Computed values

Nb2MoO6 in C2 | r2SCAN+rVV10 | volume 11.3 Å³ per atom
CuIn2GeO6 in Pbca | DFT-r2SCAN | net moment 0.00 μB per atom
NiRuTaO6 in Pmn2_1, #31 | r2SCAN+U | density 7.38 g/cm³ | energy above competing phases 12 meV/atom
Zn3AlSb3 in C2 | r2SCAN+rVV10 | net moment 0.00 μB per atom
CoSn2Si2 in Pmmn, #59 | DFT-r2SCAN | net moment 0.00 μB per atom
antiperovskite Co3ZnC | DFT-r2SCAN | largest atomic moment 1.19 μB | magnetisation 0.00 T | lead of parallel spins over the best other order -32 meV per magnetic atom
CrGeMoO6 in P-42_1m, #113, double counting: following, kelvin: 600 | PBEsol+DMFT at 600 K, paramagnetic | gap of the paramagnet by DMFT 0.7 eV | paramagnet's largest lasting local moment along one axis by DMFT 2.90 μB | largest instantaneous local moment along one axis by DMFT 3.09 μB
YCoTiI7 in C2/m | r2SCAN+U+rVV10 | energy of formation -1.01 eV per atom